Simulation summary

CuMg3Ba in Pm-3m / r2SCAN / average Bader charge of Ba 0.90 e / average Bader charge of Mg 1.03 e / average Bader charge of Cu -3.99 e
Ti3C2S in P6_3/mmc / r2SCAN / average Bader charge of Ti 1.71 e / average Bader charge of C -1.93 e / average Bader charge of S -1.26 e
RhNiSc3 in P2_1/m / r2SCAN / average Bader charge of Sc 1.44 e / average Bader charge of Ni -1.51 e / average Bader charge of Rh -2.79 e
Tl3LiO2 in C2/m / r2SCAN+rVV10 / average Bader charge of Li 0.88 e / average Bader charge of Tl 0.56 e / average Bader charge of O -1.29 e
C11H14AuCl4NOS in P-1 / r2SCAN+rVV10 / average Bader charge of N -1.36 e / average Bader charge of H 0.10 e / average Bader charge of Au 0.84 e / average Bader charge of C 0.13 e / average Bader charge of O -1.11 e / average Bader charge of S 0.47 e
BaRhIrSi2 in I-4m2 / r2SCAN / average Bader charge of Ba 1.30 e / average Bader charge of Rh -0.90 e / average Bader charge of Ir -1.67 e / average Bader charge of Si 0.64 e
Ir6Ti2B in P4/mmm / r2SCAN / average Bader charge of Ti 1.67 e / average Bader charge of Ir -0.59 e / average Bader charge of B 0.23 e
C14H10MnN6O4 in Cc / r2SCAN+rVV10 / average Bader charge of Mn 1.56 e / average Bader charge of C 0.36 e / average Bader charge of O -1.27 e / average Bader charge of N -0.55 e / average Bader charge of H 0.17 e
KBH4 in P42/nmc / r2SCAN / average Bader charge of K 0.86 e / average Bader charge of B 1.80 e / average Bader charge of H -0.67 e
Zr4O in Cmce / r2SCAN / average Bader charge of Zr 0.37 e / average Bader charge of O -1.49 e
Fr6BaCl8 in Fm-3m / r2SCAN+rVV10 / average Bader charge of Fr 0.87 e / average Bader charge of Ba 1.59 e / average Bader charge of Cl -0.85 e
MgCa7 in I4/mmm / r2SCAN / average Bader charge of Ca 0.33 e / average Bader charge of Mg -2.29 e
Ga2Ni3S2 in R-3m / r2SCAN / average Bader charge of Ni 0.09 e / average Bader charge of Ga 0.57 e / average Bader charge of S -0.70 e
C14H4S12 in P-1 / r2SCAN+rVV10 / average Bader charge of C -0.25 e / average Bader charge of H 0.12 e / average Bader charge of S 0.25 e
SnCuIrSc in F-43m / r2SCAN / average Bader charge of Sc 1.57 e / average Bader charge of Ir -1.70 e / average Bader charge of Cu -0.19 e / average Bader charge of Sn 0.32 e
MnCu5Au4 in C2/m / r2SCAN / average Bader charge of Mn 0.95 e / average Bader charge of Cu 0.23 e / average Bader charge of Au -0.52 e
NaCl-type calcium monoselenide / r2SCAN+rVV10 / average Bader charge of Ca 1.50 e / average Bader charge of Se -1.50 e
Mo3Pu2Si4 in P2_1/c / r2SCAN / average Bader charge of Pu 1.12 e / average Bader charge of Mo 0.27 e / average Bader charge of Si -0.76 e
K2PtC4N4Br2 in P2_1/c / r2SCAN / average Bader charge of K 0.89 e / average Bader charge of Pt 0.93 e / average Bader charge of C 0.89 e / average Bader charge of N -1.41 e / average Bader charge of Br -0.32 e
C7H5CdN3S2 in P2_1/c / r2SCAN+rVV10 / average Bader charge of Cd 1.24 e / average Bader charge of C 0.31 e / average Bader charge of N -1.38 e / average Bader charge of H 0.08 e / average Bader charge of S 0.16 e
Pt3NiHf4 in Pm / r2SCAN / average Bader charge of Hf 1.75 e / average Bader charge of Ni -1.19 e / average Bader charge of Pt -1.94 e
NbPa3Na4N8 in R-3m / r2SCAN / average Bader charge of Na 0.84 e / average Bader charge of Pa 2.50 e / average Bader charge of Nb 2.39 e / average Bader charge of N -1.66 e
Sn3Sb2As in I4/mmm / r2SCAN+rVV10 / average Bader charge of Sn 0.49 e / average Bader charge of Sb -0.36 e / average Bader charge of As -0.76 e
Au2SiTe3 in Cc / r2SCAN+rVV10 / average Bader charge of Au -0.18 e / average Bader charge of Si 0.76 e / average Bader charge of Te -0.13 e
C36H22F10 in P-1 / r2SCAN+rVV10 / average Bader charge of C 0.15 e / average Bader charge of H 0.05 e / average Bader charge of F -0.67 e
CoLa2Sb4 in P-4m2 / r2SCAN+rVV10 / average Bader charge of La 1.51 e / average Bader charge of Co -0.24 e / average Bader charge of Sb -0.70 e
C2H3Cd2N3O5S in C2/c / r2SCAN+rVV10 / average Bader charge of Cd 1.40 e / average Bader charge of C 1.06 e / average Bader charge of O -1.37 e / average Bader charge of N -0.99 e / average Bader charge of H 0.28 e / average Bader charge of S 4.06 e
AuAgCa3 in Pm / r2SCAN / average Bader charge of Ca 1.23 e / average Bader charge of Ag -1.55 e / average Bader charge of Au -2.15 e
IrCo in P4/mmm / r2SCAN / average Bader charge of Co 0.47 e / average Bader charge of Ir -0.47 e
Ir2NiMn in I-4m2 / r2SCAN / average Bader charge of Mn 0.92 e / average Bader charge of Ni 0.13 e / average Bader charge of Ir -0.53 e
TbCu2Ge2 in I4/mmm / r2SCAN / average Bader charge of Tb 1.60 e / average Bader charge of Cu -0.16 e / average Bader charge of Ge -0.65 e
Mg2In in Pmmn / r2SCAN / average Bader charge of Mg 1.35 e / average Bader charge of In -2.70 e